Calculated properties

Crystal, System, Theory, Remark, Result
"ZnSTe (Te fraction 0.1875)/Hg0.1875Zn0.6875Cd0.125S heterostructure, (001) orientation, at the in-plane lattice constant of GaAs", -, HSE06 + spin-orbit coupling, -, CBM of Hg0.1875Zn0.6875Cd0.125S relative to ZnS0.8125Te0.1875 -0.587 eV; VBM of ZnS0.8125Te0.1875 relative to Hg0.1875Zn0.6875Cd0.125S 0.522 eV; calculated band gap of ZnS0.8125Te0.1875 2.313 eV; calculated band gap of Hg0.1875Zn0.6875Cd0.125S 2.248 eV
ZnO(000-1)–IrGa interface, -, r2SCAN with HSE06 band edges, this method failed its lab check, electron barrier height 0.02 eV; hole barrier height 2.48 eV
Pd16S7(110) contact to RbTbSe2(10-14), -, r2SCAN+rVV10 with HSE06 band edges, this method failed a lab check: a barrier's change between two metals on one substrate; 4f levels left out, electron barrier height 1.29 eV; hole barrier height 1.25 eV
HgCdTe2(100) [zincblende (110)]/Ag2BaSnS4(001) junction, -, r2SCAN+rVV10, -, work of separation 0.33 J m⁻²; minimum interfacial distance 2.69 Å; interface dipole barrier -0.04 eV
"crystalline NbTa gate electrode on HfSiO4, with 4.5 O/nm² at the interface", -, DFT-r2SCAN, a learned potential made the glass, Φm of the separated electrode 4.634 eV; unrelaxed work of adhesion 1.681 J m⁻²
RbI(110)/Ag2GeO3(011) junction, -, r2SCAN+rVV10, -, work of separation 0.79 J m⁻²; minimum interfacial distance 2.62 Å; interface dipole barrier -1.02 eV
amorphous Ge0.9Si0.1O1.71N0.19 on GaN, -, r2SCAN with hybrid band edges, a learned potential made the glass; this method failed a lab check: barrier for electrons, conduction-band offset ΔEc (Ge0.9Si0.1O1.71N0.19 relative to GaN) 1.049 eV
In0.5Al0.5As0.625Sb0.375/AlAs0.1875Sb0.8125 on Al0.125Ga0.875Sb(001), -, HSE06 + spin-orbit coupling, -, CBM of AlAs0.1875Sb0.8125 relative to In0.5Al0.5As0.625Sb0.375 0.515 eV; VBM of In0.5Al0.5As0.625Sb0.375 relative to AlAs0.1875Sb0.8125 -0.026 eV; calculated band gap of In0.5Al0.5As0.625Sb0.375 0.942 eV; calculated band gap of AlAs0.1875Sb0.8125 1.431 eV
3C-SiC(110)–La4Rh3 interface, -, DFT-r2SCAN, -, areal energy density of the interface 1.89 J m⁻²
ZrB2(0001)/Zr3N4(100) junction, -, r2SCAN+rVV10, -, minimum interfacial distance 2.22 Å; interface dipole barrier 0.33 eV
amorphous B0.9Ti0.1O1.55 on GaN, -, dielectric-dependent PBE0, a learned potential made the glass, calculated electronic band gap of the insulating layer 8.673 eV
Pt(111) on TiO2(101) (anatase structure), -, r2SCAN+rVV10, this method failed a lab check: a work of adhesion's change between two substrates, work of separation 0.80 J m⁻²; metal–substrate work of adhesion Wa (not exceeding 2σ_metal) 0.80 J m⁻²; equilibrium contact angle 128 degrees
"crystalline V3AlN4 gate electrode on ZrO2, with 4.5 O/nm² at the interface", -, DFT-r2SCAN, a learned potential made the glass; this method failed its lab check, WF_eff 4.800 eV
TaP(001)/CaMoO4(001) junction, -, r2SCAN+rVV10, -, minimum interfacial distance 1.95 Å; interface dipole barrier 0.55 eV
ScF3(100)/PdSe(001) heterostructure, -, r2SCAN+rVV10 with HSE06 band edges, -, VBM of ScF3 relative to PdSe -5.94 eV; CBM of ScF3 relative to PdSe 1.94 eV
ScPd2Ga on Si(001), -, r2SCAN with HSE06 band edges, this method failed its lab check, electron barrier height 0.36 eV; hole barrier height 0.76 eV
Ge substituting for Ga at the Pd(001)/GaAs(001) interface, 1.56×10¹⁴ per cm², DFT-HSE06, the reference site may not be converged; an idealized interface; the same calculation in r2SCAN failed its lab check on Si and Ge, interfacial segregation energy relative to bulk GaAs -1.37 eV
ZnO(0001)–Pt5Ga3 interface, -, DFT-r2SCAN, -, areal energy density of the interface 0.95 J m⁻²
GaP(110)/InAs(110) heterostructure, -, r2SCAN+rVV10 with HSE06 band edges, -, VBM of GaP relative to InAs -0.26 eV; CBM of GaP relative to InAs 1.66 eV
Ba0.6Hf0.4O1.4/GaN, -, r2SCAN with hybrid band edges, a learned potential made the glass; this method failed a lab check: barrier for electrons, conduction-band offset ΔEc (Ba0.6Hf0.4O1.4 relative to GaN) 1.681 eV
CuAu(101) on Zr-ended CaZrO3(010) (orthorhombic perovskite structure), -, r2SCAN+rVV10, this method failed a lab check: a work of adhesion's change between two substrates, work of separation 1.13 J m⁻²; metal–substrate work of adhesion Wa (not exceeding 2σ_metal) 1.13 J m⁻²; equilibrium contact angle 101 degrees
single-layer WSSe (S side down)/Ti3C2Cl2, -, r2SCAN+rVV10, -, rigid work of separation 0.290 J m⁻²; height of the monolayer above the substrate surface 3.256 Å; WF of the contact 4.535 eV; vacuum level change (sheet-covered minus bare surface) -0.586 eV
InGaAs2(001)–Rh3Se8 interface, -, r2SCAN with HSE06 band edges, this method failed its lab check, electron barrier height -0.27 eV; hole barrier height 0.79 eV
GdB6 on 6H-SiC(000-1), -, r2SCAN with HSE06 band edges, this method failed its lab check; 4f levels left out, electron barrier height 2.63 eV; hole barrier height 0.28 eV